B2SbP in P-4m2
functional: PBE
remark: doubtful: it includes the strain energy of another functional's geometry
excess enthalpy over a mechanical mixture of F-43m BP and F-43m BSb: 136.4 meV per atom